AgCsO2 in Pmmm was studied in SevenNet-l3i5+D3(BJ) (machine-learned potential), where its ΔH_f equals -0.6 eV per atom.
NbNaK2O8 in I-42m was studied in AM05, where its ΔH_f equals -1.5 eV per atom.